Q: What does HSE06 give for SnCoLa2 [R3m, No. 160] (remark: without LO-TO splitting)?
A: The top zone-centre optical mode is 190 cm⁻¹.

Q: What does BEEF-vdW give for ordered YSc0.5In0.5N2 [P4/mmm, No. 123] (remark: without LO-TO splitting)?
A: The top zone-centre optical mode is 475 cm⁻¹.

Q: What does PBEsol give for ordered Hg0.8Zn0.2S0.8Se0.2 [R3m, No. 160] (remark: without LO-TO splitting)?
A: The top zone-centre optical mode is 309 cm⁻¹.

Q: What does HSE06 give for ordered Hf0.5Zr0.5Li [P4mm, No. 99] (remark: without LO-TO splitting)?
A: The top zone-centre optical mode is 339 cm⁻¹.

Task: estimate the HSE06 result for TlMgO6I [P312, No. 149] (at 12 GPa) (remark: without LO-TO splitting).
Answer: top zone-centre optical mode 801 cm⁻¹

Task: estimate the PBEsol result for TiMnSn2O8 [Immm] (remark: without LO-TO splitting).
Answer: top zone-centre optical mode 773 cm⁻¹

Task: estimate the r2SCAN result for ordered Cd0.8Zn0.2Se0.2Te0.8 [I-4m2, No. 119] (-1.5% biaxial strain in the (001) plane) (remark: without LO-TO splitting).
Answer: top zone-centre optical mode 187 cm⁻¹

Task: estimate the LDA result for In2Al2P3Sb [R3m] (remark: without LO-TO splitting).
Answer: top zone-centre optical mode 437 cm⁻¹